Simulation summary

- monoclinic ruthenium vanadium oxide (RuV$_{2}$O$_{6}$) in #14: DFT-r2SCAN magnetic moment 0.00 μB/atom
- Pt5Sn in Cmmm: DFT-PBE magnetic moment 0.00 μB/atom
- tetragonal V-Fe-Pt compound VFePt$_{2}$ in #123: DFT-PBE magnetic moment 0.00 μB/atom
- monoclinic double perovskite FeMnLa$_{2}$O$_{6}$: DFT-PBE magnetic moment 0.70 μB/atom
- rhombohedral calcium palladium silicide (CaPd$_{2}$Si) in #166: DFT-r2SCAN magnetic moment 0.00 μB/atom
- cubic rubidium magnesium cadmium hydride (Rb$_{2}$MgCdH$_{6}$) in #225: DFT-r2SCAN magnetic moment 0.00 μB/atom
- cubic scandium nickel phosphide (Sc$_{6}$Ni$_{16}$P$_{7}$) in #225: DFT-r2SCAN magnetic moment 0.00 μB/atom
- triclinic cesium yttrium hafnium oxide (CsYHfO$_{4}$) in #2: DFT-r2SCAN magnetic moment 0.00 μB/atom